Simulation summary

Q: What does DFT-r2SCAN give for BaCuSn [P4/nmm] (on the lattice of CaCuSn)?
A: The free-carrier plasma energy averaged over all directions is 3.543 eV, the intraband plasma energy for polarisation parallel to the basal plane is 4.182 eV, the unscreened plasma frequency along c is 1.640 eV, the ⟨ρλ⟩ (orientational average) is 19.12 10⁻¹⁶ Ω m², the resistivity–mean free path product in the basal plane is 14.13 10⁻¹⁶ Ω m² and the out-of-plane (c-axis) ρλ product is 65.29 10⁻¹⁶ Ω m².